First-principles data

Formula  Symmetry  System  Method  Remark  Result  measured
Co4Ru5  I4/mmm, tetragonal  -1% uniaxial strain along [110]  PET-MAD-S 1.6 (machine-learned potential)  -  strain energy 1.129 meV atom⁻¹; axial stress under uniaxial loading (tensile positive) -2.962 GPa  -
UCuBi2  P4/nmm  -  PBEsol  not the ground state  atomic volume 23.3 Å³/atom  -
H5PCl2  Imm2, orthorhombic  -  r2SCAN+D3(BJ)  without LO-TO splitting  highest-frequency Γ mode without LO–TO splitting 2398 cm⁻¹  -
ordered Mo0.5W0.5O3  P4mm, tetragonal  -3% biaxial strain in the (001) plane  r2SCAN  doubtful: two programs disagree under PBEsol  cell length c 4.208 Å; shortest Mo–neighbor distance in the first coordination shell 1.697 Å; εzz (z normal to the (001) plane) 4.858 %  -
rocksalt yttrium nitride  -  -0.75% uniaxial strain along [001]  QSGW  -  theoretical bandgap energy 1.32 eV  unstrained YN (Fm-3m): band gap 1.5 eV
CaAgTeCl  R-3m, rhombohedral  -  r2SCAN+D3(BJ)  -  E_form -1.53 eV/atom  -
Ti3Si4C7  R3m, rhombohedral  -  TPSS  -  theoretical bandgap energy 0.85 eV  -
Ti2Mn3Au  P63/mmc  -  r2SCAN  without LO-TO splitting  highest-frequency Γ mode without LO–TO splitting 350 cm⁻¹  -
Hf4NbN4  I4/m, tetragonal  at 10 GPa  r2SCAN  -  dilatation ΔV/V -3.513 %  -
D019 Ti3Sn  -  -  PBEsol  -  atomic volume 17.3 Å³/atom  -
GaSe  Fm-3m  -  PBEsol  -  mean density of states in a window of roughly ±0.2 eV centred on EF 0.397 states/eV per atom; ⟨vF⟩ 10.29 10⁵ m/s  -
ordered In0.25Al0.5Ga0.25P0.75Sb0.25  Imm2, orthorhombic  -  PET-OMat-S (machine-learned potential)  -  modulus of rigidity (Hill average) 35.03 GPa; Hill-averaged Young's modulus 88.49 GPa; largest normal-mode wavenumber at the simulation cell's Brillouin-zone center 412.2 cm⁻¹; ΔE relative to the Pm configuration -0.848 meV atom⁻¹; Hill-averaged Poisson ratio 0.263; calculated Vickers hardness (empirical relation) 5.289 GPa  -
NaAuO2  Cmcm  +3% uniaxial strain along [010]  PBEsol  -  electron effective mass m* 0.72 m_0  -
SnPb4S2Te3  I4mm  -  PET-OMAD-S (machine-learned potential)  -  atomic volume 30.0 Å³/atom  -
Nb5Mo3  P4/mmm, tetragonal  -2.4% uniaxial strain along [001], other dimensions held  SOGGA  -  mean density of states in a window of roughly ±0.2 eV centred on EF 0.748 states/eV per atom; strain energy 12.38 meV atom⁻¹; axial stress under uniaxial loading (tensile positive) -9.635 GPa  -
MgCoGa  P4/nmm, tetragonal  -  PET-OMat-S (machine-learned potential)  without LO-TO splitting  highest-frequency Γ mode without LO–TO splitting 282 cm⁻¹  -
ordered Mg0.5Cd0.25Zn0.25Te  P-4m2, tetragonal  -  LDA  -  theoretical bandgap energy 1.27 eV  -
Al5Sn2  C2/m  -  PET-OMAD-S (machine-learned potential)  -  modulus of rigidity (Hill average) 13.97 GPa; Hill-averaged Young's modulus 38.66 GPa; Hill-averaged Poisson ratio 0.384; longitudinal sound speed in the polycrystalline material 4.071 km/s; S-wave velocity of the polycrystalline material 1.770 km/s; ΘD (elastic) 220.0 K  -
Nb5Mo4Fe  P4/mmm, tetragonal  -  SevenNet-l3i5 (machine-learned potential)  -  elastic stiffness c44 38.29 GPa; Hill-averaged Poisson ratio 0.408; longitudinal sound speed in the polycrystalline material 5.331 km/s; S-wave velocity of the polycrystalline material 2.105 km/s; ΘD (elastic) 278.4 K  -
Nb2Co2GaBi  I-42d, tetragonal  -  r2SCAN  -  atomic volume 16.9 Å³/atom  -
carbon monoxide  Pnma, orthorhombic  at 1 GPa  rev-vdW-DF2  doubtful  reciprocal of the direction-averaged inverse hole effective mass 4.075 m_0  -
NbMn2Te6  C2/m, monoclinic  -  optB88-vdW  -  magnetic moment per atom 0.46 μ_B/atom  -
Ni3Ag2IrCu9  Cm, monoclinic  -  PBEsol  -  mean density of states in a window of roughly ±0.4 eV centred on EF 0.759 states/eV per atom; spin polarization around the Fermi energy -18.72 %; largest atomic spin magnetic moment 0.351 μB  -
hexagonal Ni3Sn  -  -2% uniaxial strain along [0001]  PBEsol  doubtful: the average over energy may be far from the value at the Fermi level itself, and can even change the other way  mean density of states in a window of roughly ±0.2 eV centred on EF 0.594 states/eV per atom  -
SnHg3S4  P-43m, cubic  +2% biaxial strain in the (001) plane, other dimensions held  evGW0@PBEsol  -  theoretical minimum direct energy gap 1.567 eV  -
ScTiPd6  P4/mmm, tetragonal  +2% biaxial strain in the (001) plane, other dimensions held  OFR2  doubtful  mean density of states in a window of roughly ±0.2 eV centred on EF 0.527 states/eV per atom  -
C2H6Cl5SeTa  Cmc21, orthorhombic  -  r2SCANh  -  theoretical bandgap energy 3.25 eV  -
Ba3CaRu2O9  P-3m1  -  MACE-MPA-0 (machine-learned potential)  -  E_form -2.20 eV/atom  -
HfSn2  Cmcm, orthorhombic  -  LDA  -  mean density of states in a window of roughly ±0.2 eV centred on EF 0.382 states/eV per atom  -
cesium auride  Pm-3m, cubic  at 8 GPa  WC  -  reciprocal of the direction-averaged inverse hole effective mass 0.033 m_0  -
Ir2PtNi  I-4m2, tetragonal  -  PBEsol+DMFT  -  maximum PM-phase persistent d-shell moment 0.206 μB; largest equal-time local magnetic moment of any d shell 1.057 μB; quasi-particle mass in units of the bare band mass 1.283  -
Na2AlNiO4  P2/m, monoclinic  -  PBEsol  not the ground state  atomic volume 9.6 Å³/atom  -